{"compound": "CuGaSnSe₄", "space_group": "I4̄", "system": "hole transport", "method": "r²SCAN + spin-orbit coupling", "remark": "The undoped crystal's own electrons and holes change the coefficient by 10 μV/K or more up to 10¹⁹ per cm³ at 900 K, and the second set's often at heavier doping and lower temperature too. Those values hang on the gap, and on giving electrons and holes the same relaxation time. r2SCAN usually makes a gap too narrow. HSE06 gives these bands a gap of 1.31 eV", "thermoelectric power (TEP) at 300 K with doping of 1e+18 per cubic centimetre [μV K⁻¹]": 560, "thermoelectric power (TEP) at 300 K with doping of 1e+19 per cubic centimetre [μV K⁻¹]": 364, "thermoelectric power (TEP) at 300 K with doping of 1e+20 per cubic centimetre [μV K⁻¹]": 188, "thermoelectric power (TEP) at 300 K with doping of 1e+21 per cubic centimetre [μV K⁻¹]": 78}
{"compound": "ScGa3N4", "space_group": "Cm", "method": "r2SCAN meta-GGA", "E_form [eV atom⁻¹]": -0.9}